At the r2SCAN meta-GGA level, cubic GaLi2Pt (F-43m) (-3% biaxial strain in the (110) plane) shows a DOS within ~0.2 eV of E_F of 0.312 states/eV per atom and a mean Fermi velocity ⟨v_F⟩ of 9.206 10⁵ m/s.

According to PBE+SOC, CsCl-type MnNi (on the lattice of MnZn) has a DOS within ~0.2 eV of E_F of 0.729 states/eV per atom, a mean Fermi velocity ⟨v_F⟩ of 3.057 10⁵ m/s and a maximum local spin moment of 3.515 μ_B.